| compound | space group | theory | lowest zone-center optical phonon frequency (negative if imaginary) [cm^-1] |
|---|---|---|---|
| CsRbPb2I6 | Pmn21 | r2SCAN meta-GGA | 16.62 |